Simulation summary

Q: What does hybrid DFT (HSE06) give for Mg3(SeO4)2F2 (space group P21/c)?
A: The computed least direct gap is 6.17 eV, the density is 3.39 g/cm³ and the energy above competing phases is 1 meV/atom.